Calculated properties

bare TiN(100) against amorphous SiO2 terminated by 4.1 OH per nm², initial uptake of Mo(C6H6)2 after the inhibitor acetylacetone (enol) (100 Pa; a full layer wherever it stays), 10 Pa precursor partial pressure / transition-state theory on rev-vdW-DF2//r2SCAN+rVV10 (no better than guessing on published processes) (remark: this method missed its lab check on sticking probabilities; first steps on ideal surfaces, not a film's selectivity; one patch of a glass that a learned potential made; the limits are for a further step that takes 1 s or no time; the slab has a lower form; this approach missed its lab check on selectivity; uptake on SiO2 may be too low; uptake on TiN(100) is rough) / lower end of the estimated range of log10 of the TiN(100) versus SiO2 uptake-rate ratio at 150 °C -42.5 / lower end of the estimated range of log10 of the TiN(100) versus SiO2 uptake-rate ratio at 250 °C -34.3 / lower end of the estimated range of log10 of the TiN(100) versus SiO2 uptake-rate ratio at 350 °C -28.7 / upper end of the estimated range of log10 of the TiN(100)-to-SiO2 uptake rate ratio at 150 °C -39.1 / upper end of the estimated range of log10 of the TiN(100)-to-SiO2 uptake rate ratio at 250 °C -28.9 / upper end of the estimated range of log10 of the TiN(100)-to-SiO2 uptake rate ratio at 350 °C -22.0